Crystal  Symmetry  Functional  Remark  Magnetization M [μ_B/atom]
TbPdAs  Pnma  r2SCAN  4f moments left out  0.00